First-principles data

compound & space group & functional & formation energy [eV/atom] \\
\hline
CCsNSe & Pnma, #62 & r²SCAN+rVV10 & -0.48 \\
Br$_3$H$_3$PtRb$_2$ & P31m, #157 & r²SCAN+rVV10 & -0.94 \\
Zr3FeAl3Ge2 & P-62m & DFT (r2SCAN) & -0.62 \\
BrLuS & Pmmn, #59 & DFT (r2SCAN) & -2.24 \\
Sr2CoSbO6 & I4/mmm & r²SCAN+U & -2.28 \\
AlMo$_2$Si$_5$Tc & I4mm, #107 & DFT (r2SCAN) & -0.53 \\
LiMg$_2$Ni$_2$Sb$_2$ & R3m, #160 & DFT (r2SCAN) & -0.30 \\
PdRhSc$_2$ & Fm-3m, #225 & DFT (PBEsol) & -0.94 \\